Calculated properties

compound	space group	case	method	remark	surface energy [J/m2]
Sm2BeGa2O7	P-421m	(310) surface	r2SCAN	-	1.46
popovite (Cu<sub>5</sub>O<sub>2</sub>(AsO<sub>4</sub>)<sub>2</sub>)	-	(101) surface	r2SCAN+U+rVV10	-	0.94
(103) BaAu<sub>2</sub>S<sub>2</sub> surface	I4<sub>1</sub>/amd, no. 141	-	r2SCAN+rVV10	-	0.58
(121) LaMn<sub>2</sub>B<sub>6</sub> surface	Immm, no. 71	spin-restricted	r2SCAN	-	1.83
(20-21) CeNi<sub>4</sub>Zn surface	P-6m2, no. 187	-	r2SCAN	-	1.70
(101) distrontium iridium tetroxide surface	Pbam, no. 55	-	r2SCAN	-	0.98
(01-18) PbInO<sub>2</sub> surface	R-3m, no. 166	-	LDA	-	0.68
(310) LaMg<sub>4</sub>Cu<sub>2</sub> surface	P4<sub>2</sub>/mnm, no. 136	-	r2SCAN	-	0.98
(02-21) Ba<sub>3</sub>Fe<sub>3</sub>NbSi<sub>2</sub>O<sub>14</sub> surface	P321, no. 150	-	r2SCAN+U	may be polar	1.04
Al2Sn2O7	C2/c	(11-2) surface	r2SCAN	-	1.17
(130) ordered Mg<sub>0.8</sub>Zn<sub>0.2</sub>Se surface	Cmc2<sub>1</sub>, no. 36	-	r2SCAN+rVV10	-	0.58
(321) Sc<sub>4</sub>Mg<sub>3</sub>Cu surface	Im-3m, no. 229	-	r2SCAN	-	1.18
(20-23) Ru<sub>2</sub>B<sub>3</sub> surface	P6<sub>3</sub>/mmc, no. 194	-	LDA	-	3.40
(310) Fe<sub>5</sub>Ga<sub>3</sub>Ge<sub>2</sub> surface	C2/m, no. 12	-	r2SCAN	-	0.80
(301) dithorium trisulfide surface	Pnma, no. 62	-	r2SCAN	-	0.90
Zr4Ti3	P63/m	(11-21) surface	r2SCAN	perhaps lowered by a distortion	1.90
(111) Zr<sub>4</sub>BN<sub>3</sub> surface	Cmcm, no. 63	-	r2SCAN	-	1.72
(01-12) Ca<sub>2</sub>MnF<sub>6</sub> surface	P-3m1, no. 164	-	r2SCAN+U	-	0.55
(100) Pd<sub>3</sub>S<sub>4</sub> surface	Fd-3m, no. 227	-	r2SCAN	-	0.68
(011) β-tetraphosphorus pentasulfide surface	-	-	r2SCAN+rVV10	-	0.16
(131) NbNiB surface	Cmcm, no. 63	spin-restricted	r2SCAN	-	2.86
(10-12) Hf<sub>9</sub>Mo<sub>4</sub>B surface	P6<sub>3</sub>/mmc, no. 194	-	r2SCAN	-	2.44
(111) Mg<sub>7</sub>Sc<sub>16</sub>CrO<sub>32</sub> surface	P-43m, no. 215	-	r2SCAN	may be polar	1.70
(001) yttrium monoaluminate surface	Pnma, no. 62	-	r2SCAN+rVV10	-	2.05
(112) Mg<sub>8</sub>Pd<sub>40</sub>Sb<sub>7</sub>P surface	I4/mmm, no. 139	-	r2SCAN	-	1.44
MgSnBi₂(103) slab	#122	-	r2SCAN+rVV10	-	0.53
(211) LiPt<sub>3</sub> surface	Pm-3m, no. 221	-	r2SCAN	-	1.83
Bi15PdSc16S48	P1	(1-10) surface	r2SCAN	-	0.37
(401) Y<sub>5</sub>Si<sub>4</sub> surface	Cmce, no. 64	-	r2SCAN	-	1.29
(310) tetratantalum hafnium pentacarbide surface	I4/m, no. 87	-	r2SCAN	-	1.77
(111) Mn<sub>15</sub>Ni<sub>16</sub>Pd surface	Fm-3m, no. 225	-	r2SCAN	-	2.31
(310) Th<sub>2</sub>Al surface	I4/mcm, no. 140	-	r2SCAN+rVV10	-	1.55